Calculated properties

Compound, Space group, Case, Method, r²SCAN+U bandgap before the G₀W₀ correction [eV]
Cd3Cu2O5, "C2/c, #15", start: r²SCAN+U, DFT (r2SCAN+U), 0.21